Computed values

HfTi2N3(110) surface (space group I4/mmm), 4.3 Å thick by GGA-PBEsol → DOS near EF (about ±0.2 eV) 0.476 states/eV per atom
W, thin film exposing the (110) face, ~11 Å thick, outermost W replaced by Ti by DFT-LDA → DOS near EF (about ±0.2 eV) 1.359 states/eV per atom, largest single-site spin moment (m_max) 0.001 μB
orthorhombic PtSi (space group Pnma), (100) surface, 11.2 Å film by GGA-PBE → DOS near EF (about ±0.2 eV) 0.282 states/eV per atom
L12 NbZn3(111) surface, 4.5 Å thick by GGA-PBE → DOS near EF (about ±0.2 eV) 0.889 states/eV per atom
Co3B(100) surface (space group Pnma), 7.6 Å thick by optB86b-vdW → DOS near EF (about ±0.2 eV) 1.020 states/eV per atom, spin polarisation in the vicinity of the Fermi level -61.21 %, largest single-site spin moment (m_max) 1.577 μB
B1 InN(001) surface, 7.0 Å thick by GGA-PBEsol → DOS near EF (about ±0.2 eV) 0.175 states/eV per atom
4H-Au(0001) surface, 11.9 Å thick by GGA-PBEsol → DOS near EF (about ±0.2 eV) 0.323 states/eV per atom
LuNi2B2C (space group I4/mmm) by r2SCAN meta-GGA → DOS near EF (about ±0.2 eV) 0.473 states/eV per atom
Cu3Al2, thin film exposing the (001) face, ~8 Å thick ({210} of the parent cubic lattice), outermost Al replaced by Sn by GGA-PBE → DOS near EF (about ±0.2 eV) 0.303 states/eV per atom
MnRuP2(001) surface (space group P21/m), 12.0 Å thick by GGA-PBEsol (remark: doubtful) → DOS near EF (about ±0.2 eV) 0.862 states/eV per atom
TiSi(010) surface (space group Cmmm), 16.5 Å thick by GGA-PBEsol → DOS near EF (about ±0.2 eV) 0.641 states/eV per atom
HfWN2(11-20) surface (space group P-6m2), 5.8 Å thick by GGA-PBE → DOS near EF (about ±0.2 eV) 0.614 states/eV per atom
hexagonal NbSi2(0001) surface, 17.5 Å thick by revPBE → DOS near EF (about ±0.2 eV) 0.602 states/eV per atom
anti-ThCr2Si2-type La2BiO2 by r2SCAN meta-GGA (remark: doubtful) → DOS near EF (about ±0.2 eV) 0.154 states/eV per atom
Heusler MnCo2Si(110) surface (space group Fm-3m), 5.9 Å thick by GGA-PBEsol → DOS near EF (about ±0.2 eV) 0.848 states/eV per atom, spin polarisation in the vicinity of the Fermi level 12.92 %, largest single-site spin moment (m_max) 3.206 μB
MgCo2(10-10) surface (space group P63/mmc), 12.3 Å thick by r2SCAN meta-GGA → DOS near EF (about ±0.2 eV) 0.665 states/eV per atom, spin polarisation in the vicinity of the Fermi level -54.93 %, largest single-site spin moment (m_max) 1.905 μB